| compound | functional | relative energy of the PbFCl-type phase in the random-phase approximation [meV atom⁻¹] | absolute RPA energy difference relative to the PbFCl-type structure [meV atom⁻¹] |
|---|---|---|---|
| half-Heusler ZrPdSn | the RPA on a second structure type (on r2SCAN's orbitals) | 138 | 138 |